DFT results

Crystal & System & Functional & Indium–carbon distance for the bond that the reaction cleaves [angstrom] & MBO(In–C) for the bond broken during the reaction & Aluminum–hydrogen distance for the bond that the reaction cleaves [angstrom] & MBO(Al–H) for the bond broken during the reaction & In–H distance (bond formed in the reaction) [angstrom] & Mayer bond order of the new In–H bond made by the reaction \\
\hline
prereaction complex for the ligand exchange In(CH3)3(g) + AlH(CH3)2(g) → InH(CH3)2(g) + Al(CH3)3(g) & total electron spin 0 & ωB97X-D3(BJ) & 2.39 & 0.44 & 1.60 & 0.96 & 3.53 & 0.00 \\